First-principles data

Calculations on Ru4Si3Ge3 in C222 with DFT-HSE06 (remark: doubtful: it includes the strain energy of another functional's geometry) yield an energy of mixing from Ru2Ge3 and Ru2Si3 in the P-4c2 structure of 24.01 meV/atom.